## (10$\bar{1}$0)-oriented rhombohedral ScHfP$_2$ surface (R$\bar{3}$m), film 4.2 angstroms in thickness
optB88-vdW results
DOS near E$_F$ (about ±0.2 eV): 0.512 states/eV per atom